Computed values

B6AsP5 (space group C2) by an optimally tuned hybrid (PBE-based) -> short-range HFX fraction α_SR (tuned) 23.5 %, spread of the Wannier function used for tuning 2.79 Å²